formula; system; theory; remark; core-level O 1s binding-energy shift (relative to the mean line 3 to 5.5 Å from the metal in the amorphous HfO2 without the defect) [eV]
non-crystalline HfO2 confined between the (001) faces of two Ti3AlC electrodes; "O atom (bonded to 1 Ti at 2.00 Å and 2 Hf at 2.00 to 2.04 Å; 4.1 Å from the defect's centre; 2.0 Å into the amorphous HfO2 from the electrode's outer plane) at a C vacancy (2.0 Å into the electrode from the electrode's outer plane) in a stack"; r2SCAN ΔSCF; "atoms' shifts narrowly missed their lab check; one small model of the interface; the stack's own moments are left out; the shift's zero is unsure by a few tenths of an eV"; -0.59